r²SCAN gives ordered CdGeP1.5Sb0.5 (No. 5) a mass density of 4.956 g/cm³, an average nearest-neighbor distance of 2.432 Å, an a of 12.54 Å, a b lattice parameter of 5.875 Å, a lattice constant c of 5.973 Å and a conventional-cell β of 117.1 degrees.
r²SCAN predicts that Zn6S2Te3Se (No. 8) has an electron band mass of 0.16 m₀.
r²SCAN gives HfZn3 (No. 221) an average DOS within approximately ±0.2 eV of the Fermi level of 0.585 states/eV per atom and a Fermi-surface average of vF of 5.033 10⁵ m/s.
SevenNet-0 (machine-learned potential) gives CuSnAs2 (I-42d) an enthalpy of formation of 0.00 eV per atom.
PBE0 predicts that MgCN2 (No. 166) (+0.75% shear strain between [11-20] and [1-100]) has a calculated minimum vertical band gap of 6.604 eV, an energy difference ΔE with respect to the unstrained lattice of 0.101 meV per atom and a shear stress of 0.396 GPa.
r2SCANh predicts that Cs2CaMnBr6 (No. 164) has a net magnetic moment μ of 0.50 μB/atom.
PBEsol predicts that CsAlC2S2O4 (P-1) (remark: doubtful: the cell and its end members may not have kept one structure) has an E_mix (ref. CsAlC2O6 and CsAlC2S6, both R-3) of 58.93 meV per atom.
PBEsol gives CsBeAs (No. 187) (remark: doubtful) a total (electronic + ionic) dielectric constant of 11.2.
PBEsol predicts that YCuNiB2C (No. 119) (remark: without LO-TO splitting) has a highest optical phonon frequency at Γ of 1349 cm-1.
Experimentally, unstrained BaO (Fm-3m) has a refractive index of 1.98 (at 589 nm, made by fusion). HSE06+BSE predicts that rock-salt BaO (Fm-3m) (+2.4% uniaxial strain along [001]) has a 589 nm refractive index with excitonic contributions included of 2.153.
r²SCAN gives ordered Sr0.25Ca0.75Ag2 (No. 8) an average DOS within approximately ±0.4 eV of the Fermi level of 0.368 states/eV per atom, a frequency of the highest optical mode at Γ in the computed cell of 180.2 cm-1 and an E_mix (ref. CaAg2 and SrAg2, both Imma) of 5.285 meV per atom.
PBEsol predicts that NaGeH3 (No. 11) (remark: doubtful: it relaxed to a cell whose proportions differ from the given one's by over 8%) has a frequency of the highest optical mode at Γ in the computed cell of 1720 cm-1.
HSE06 predicts that CsAgC2 (No. 123) has a calculated bandgap energy of 3.41 eV.
Stillinger-Weber (force field) gives ordered Cd0.75Zn0.25Te (No. 25) a B0 of 45 GPa.
HSE06 gives YAgSSe (No. 35) an enthalpy of formation of -1.49 eV per atom.
MS1 predicts that RbK4AuP2 (No. 166) (remark: doubtful) has a directionally averaged hole effective mass (harmonic mean) of 1.125 m₀.
SOGGA predicts that ordered Sc0.75In0.25N (No. 12) has an atomic volume of 11.5 Å³ per atom.
HSE06 predicts that Sc2O2Se (No. 164) has an atomic volume of 14.3 Å³ per atom.
PET-MAD-S 1.6 (machine-learned potential) predicts that CdGeI4 (No. 10) (remark: doubtful: it includes the strain energy of another functional's geometry) has an E_mix (ref. GeI2 and CdI2, both R-3m) of 4.356 meV per atom.
HSE06 gives ordered Ta0.5Nb0.5Ru3 (No. 123) an enthalpy of formation of -0.23 eV per atom.
r²SCAN gives Sn5Ge2Si3 (Imm2) (-1.6% biaxial strain in the (100) plane) a maximum first-shell bond length around silicon of 2.600 Å and an out-of-plane strain normal to (100) of 1.276 %.
WC gives CaMg2Sb2 (P-3m1) a calculated minimum vertical band gap of 1.384 eV.
PBEsol+SOC predicts that ordered HfZr0.5Ti0.5N (No. 38) has an average DOS within approximately ±0.4 eV of the Fermi level of 0.487 states/eV per atom.
PBEsol predicts that AlB2N3 (No. 44) has an atomic volume of 7.2 Å³ per atom.